DFT results

- 2H ε-gallium selenide: PBE+D3(BJ) density 5.050 g/cm³, mean distance to the nearest neighbour 2.459 Å, lattice constant a 3.773 Å, lattice constant c 15.87 Å, shortest distance from Ga to another atom 2.443 Å [experimental value: a = 3.75, c = 15.9 Å (ε); GaSe (hexagonal, P63/mmc): density 5.03 g/cm³]
- cubic barium stannate in Pm-3m, -0.5% uniaxial deformation along [001]: GGA-PBE density 6.907 g/cm³, mean distance to the nearest neighbour 2.261 Å, shortest distance from Sn to its first shell of neighbours 2.082 Å, longest distance from Sn to its first shell of neighbours 2.095 Å, mean transverse strain 0.115 % [experimental value: unstrained BaSnO3 (perovskite type, Pm-3m): density 7.232 g/cm³ (X-ray cell volume)]
- Ca2SnVO6 in P4/mmm: GGA-PBEsol density 4.832 g/cm³, mean distance to the nearest neighbour 2.063 Å, lattice constant a 3.899 Å, lattice constant c 7.816 Å, mean distance from the Sn site to its 6 nearest neighbours 1.982 Å
- BaMg2S3 in Cmcm: GGA-PBEsol density 3.091 g/cm³, mean distance to the nearest neighbour 2.540 Å, lattice constant a 9.029 Å, lattice constant b 11.83 Å, lattice constant c 5.677 Å, mean distance from the Mg site to its 4 nearest neighbours 2.426 Å
- CuCoAl2 in Fm-3m: GGA-PBE density 5.887 g/cm³, mean distance to the nearest neighbour 2.528 Å, lattice constant a 5.839 Å, mean distance from the Cu site to its 8 nearest neighbours 2.528 Å
- Cr4GaSe8 in F-43m: GGA-PBEsol density 6.437 g/cm³, mean distance to the nearest neighbour 2.344 Å, lattice constant a 9.790 Å, mean distance from the Cr site to its 9 nearest neighbours 2.567 Å
- Ni12CdAl3 in P4/mmm: GGA-PBE density 7.923 g/cm³, mean distance to the nearest neighbour 2.515 Å, lattice constant a 3.611 Å, lattice constant c 14.43 Å, mean distance from the Cd site to its 12 nearest neighbours 2.630 Å
- Na2AgNbO4 in P-6m2: GGA-PBE density 4.305 g/cm³, mean distance to the nearest neighbour 2.068 Å, lattice constant a 3.627 Å, lattice constant c 10.52 Å, mean distance from the Ag site to its 3 nearest neighbours 2.094 Å
- PbSi2N4 in I-42d: GGA-PBE density 6.279 g/cm³, mean distance to the nearest neighbour 1.817 Å, lattice constant a 6.921 Å, lattice constant c 7.054 Å, mean distance from the Pb site to its 4 nearest neighbours 2.151 Å
- ScFeS3 in Pm-3m: GGA-PBEsol density 3.801 g/cm³, mean distance to the nearest neighbour 2.390 Å, lattice constant a 4.415 Å, mean distance from the Sc site to its 12 nearest neighbours 3.122 Å
- potassium hexachloropalladate(IV) in Fm-3m: GGA-PBE density 2.675 g/cm³, mean distance to the nearest neighbour 2.603 Å, lattice constant a 9.956 Å, mean distance from the K site to its 12 nearest neighbours 3.523 Å [experimental value: a = 9.637 Å (K2PtCl6 type)]
- tetragonal zirconia: GGA-PBEsol density 6.151 g/cm³, lattice constant a 3.585 Å, lattice constant c 5.178 Å [experimental value: density 5.94 g/cm³ (tetragonal), a = 5.11 Å (tetragonal, face-centred fluorite-type cell)]
- PtPdSi in F-43m, +3% uniaxial strain along [001]: GGA-PBE density 11.59 g/cm³, mean distance to the nearest neighbour 2.485 Å, shortest distance from Pd to its first shell of neighbours 2.485 Å, longest distance from Pd to its first shell of neighbours 2.485 Å, mean transverse strain -1.513 %
- beta-quartz GeO2 in P6222: GGA-PBE density 3.435 g/cm³, mean distance to the nearest neighbour 1.753 Å, lattice constant a 5.428 Å, lattice constant c 5.947 Å, mean distance from the Ge site to its 4 nearest neighbours 1.753 Å [experimental value: GeO2 (phase not stated): density 4.228 g/cm³ (298 K)]
- V2CSi in R-3m: GGA-PBEsol density 5.245 g/cm³, mean distance to the nearest neighbour 2.152 Å, lattice constant a 2.863 Å, lattice constant c 19.00 Å, mean distance from the V site to its 3 nearest neighbours 1.990 Å
- YSc2Ga3N6 in Cm: GGA-PBEsol density 5.894 g/cm³, mean distance to the nearest neighbour 2.108 Å, lattice constant a 16.14 Å, lattice constant b 3.110 Å, lattice constant c 5.536 Å, β of the conventional cell 106.9 °
- NaAuCl2 in P3m1: GGA-PBE density 4.273 g/cm³, mean distance to the nearest neighbour 2.623 Å, lattice constant a 4.443 Å, lattice constant c 6.611 Å, mean distance from the Au site to its 4 nearest neighbours 2.637 Å
- LiVSe2 in R-3m: GGA-PBEsol density 5.029 g/cm³, mean distance to the nearest neighbour 2.579 Å, lattice constant a 3.637 Å, lattice constant c 18.66 Å, mean distance from the Li site to its 6 nearest neighbours 2.685 Å
- Mn3Co5 in Im-3m: GGA-PBEsol density 8.629 g/cm³, mean distance to the nearest neighbour 2.431 Å, lattice constant a 5.613 Å, mean distance from the Co site to its 8 nearest neighbours 2.431 Å
- In7AlP6Sb2 in Pm: r²SCAN density 4.812 g/cm³, mean distance to the nearest neighbour 2.543 Å, lattice constant a 7.383 Å, lattice constant b 4.242 Å, lattice constant c 14.11 Å, β of the conventional cell 100.3 °
- TiPtAl2 in Fm-3m, +0.5% uniaxial deformation along [110]: GGA-PBE density 8.091 g/cm³, mean distance to the nearest neighbour 2.700 Å, shortest distance from Al to its first shell of neighbours 2.699 Å, longest distance from Al to its first shell of neighbours 2.711 Å, mean transverse strain -0.157 %
- cubic perovskite SrNbO3 in Pm-3m, +0.5% biaxial strain in the (001) plane: GGA-PBE density 5.624 g/cm³, mean distance to the nearest neighbour 2.201 Å, shortest distance from Sr to its first shell of neighbours 2.875 Å, longest distance from Sr to its first shell of neighbours 2.886 Å, strain normal to the (001) plane -0.313 %
- Pd3Co in C2/c: r²SCAN density 10.98 g/cm³, mean distance to the nearest neighbour 2.664 Å, lattice constant a 9.466 Å, lattice constant b 5.435 Å, lattice constant c 4.747 Å, β of the conventional cell 110.5 °
- NaGaSSe in P3m1: PBE+D3(BJ) density 3.329 g/cm³, mean distance to the nearest neighbour 2.538 Å, lattice constant a 3.734 Å, lattice constant c 16.84 Å, mean distance from the Na site to its 4 nearest neighbours 2.838 Å